Simulation summary

RPBE//rev-vdW-DF2 run on the reaction H2* → 2 H* on Ni/Si-terminated NiSi(111) precovered with 6.9 Cl per nm², 1.16 nm² cell (remark: DFT didn't follow the whole path) finished: activation energy from the adsorbed reactant = 0.80 eV, saddle-point energy with respect to the gaseous reactant = 0.82 eV
RPBE//rev-vdW-DF2 run on NH3(a) → NH2(a) + H(a) on Ru(0001) precovered with 1.3 1,5-COD/nm², 1.59 nm² cell, cod: 1,5-cyclooctadiene finished: activation energy from the adsorbed reactant = 1.31 eV, reverse reaction barrier with respect to separately adsorbed products = 1.39 eV
r2SCAN+rVV10//rev-vdW-DF2 run on the reaction Si3H8* → SiH3SiH2SiH2* + H* on Si-terminated tetragonal WSi2(112) precovered with 9.6 Si per nm², 1.24 nm² cell (remark: the same calculation in rev-vdW-DF2 missed its lab check on clean surfaces' barriers) finished: activation energy from the adsorbed reactant = 0.44 eV, saddle-point energy with respect to the gaseous reactant = -0.31 eV, TS energy shift, covered minus clean surface, gas-referenced = -0.06 eV
r2SCAN+rVV10//rev-vdW-DF2 run on the reaction Rh(acac)(cod)* → Rh(cyclo[CH2CH2CHCHCH2CHCHCH])(acac)* + H* on Rh(111) precovered with 7.6 O per nm², 1.57 nm² cell, acac: acetylacetonate, cod: 1,5-cyclooctadiene (remark: the same calculation in rev-vdW-DF2 missed its lab check on clean surfaces' barriers; the layer rearranges into a higher form than its reference, and a lower one may exist; the layer has a lower arrangement that the search missed; the search may have missed a lower arrangement of the layer; the slab's lower magnetic state isn't used) finished: activation energy from the adsorbed reactant = 1.69 eV
optB88-vdW//rev-vdW-DF2 run on reaction Co(tmeda)Cl2* → Co(tmeda)Cl* + Cl* on Co/Si-terminated CoSi2(110), tmeda: tetramethylethylenediamine (remark: the same calculation in rev-vdW-DF2 missed its lab check) finished: activation energy from the adsorbed reactant = 0.09 eV, saddle-point energy with respect to the gaseous reactant = -2.34 eV
RPBE//rev-vdW-DF2 run on reaction Ru(EtCp)2* → Ru(EtCp)* + (EtCp)* on Al-terminated RuAl(100) precovered with 1.2 (EtCp) per nm², 1.61 nm² surface supercell (remark: the barrier may be too high, as the path starts above the reactants' lowest state; the layer rearranges into a higher form than its reference, and a lower one may exist; the search may have missed a lower arrangement of the layer; the saddle is mainly another motion than the bond's breaking; the reactant is unbound in this method, so this means little) finished: activation energy from the adsorbed reactant = 2.80 eV
RPBE//rev-vdW-DF2 run on the reaction Al(CH3CH(CH2)CH3)2F* → Al(CH3CH(CH2)CH3)2* + F* on Al-terminated D023-ZrAl3(110) finished: activation energy from the adsorbed reactant = 0.34 eV, saddle-point energy with respect to the gaseous reactant = -0.07 eV
RPBE//rev-vdW-DF2 run on elementary step CH2CN* + * → CHCN* + H* on NiAl(100) with Al termination finished: activation energy from the adsorbed reactant = 1.58 eV